Simulation summary

Formula	Symmetry	System	Theory	Remark	Defect formation enthalpy ΔH$_{f}$ [eV]
In3Ga2Al2As7	P1	neutral As-on-Al antisite (site 1 of 2), 28-atom cell, from the pure elements	r2SCAN meta-GGA	-	2.63
Al$_{5}$Ni$_{2}$RhRu$_{2}$	P4mm, no. 99	neutral vacant Ru site (8-fold site), 40-atom cell, chemical potentials of the pure elements	DFT (PBEsol)	-	1.40
AgMg$_{2}$BaGe	I4mm, no. 107	neutral vacant Ge site, 25-atom cell, chemical potentials of the pure elements	DFT (PBEsol)	-	1.81
InAu$_{6}$Mg	P$\bar{6}$m2, no. 187	neutral native Au interstitial, 24-atom cell, chemical potentials of the pure elements	PET-MAD-S 1.6 (machine-learned potential)	-	2.01
YScN2	C2/m	neutral Y vacancy (site 1 of 2), 32-atom cell, from the pure elements	DFT (PBEsol)	-	8.89
Rb2CuBr3	Pnma	neutral Cu interstitial, 48-atom cell, from the pure elements	DFT (PBEsol)	-	3.10
Sc2ZrNiCu2Al3	Amm2	neutral Zr-on-Cu antisite, 36-atom cell, from the pure elements	DFT (PBEsol)	-	2.51
MoBr$_{3}$	Pmmn, no. 59	neutral vacant Mo site, 32-atom cell, Br-rich growth conditions	PET-OMat-S (machine-learned potential)	doubtful: it includes the strain energy of another functional's geometry	-1.88
AuRh$_{2}$Y$_{5}$	Fmmm, no. 69	neutral vacant Rh site, 32-atom cell, chemical potentials of the pure elements	DFT-LDA	doubtful: it includes the strain energy of another functional's geometry	2.55
Ir3Rh	C2/m	neutral Ir vacancy (site 2 of 3), 32-atom cell, Ir-rich	r2SCAN meta-GGA	-	1.69
ScSi$_{2}$TaO$_{8}$	I$\bar{4}$, no. 82	neutral native O interstitial, 24-atom cell, chemical potentials of the pure elements	r2SCAN meta-GGA	-	2.91
InCu$_{2}$Pd	P4/mmm, no. 123	neutral vacant Cu site, 32-atom cell, chemical potentials of the pure elements	SevenNet-0 (machine-learned potential)	-	0.22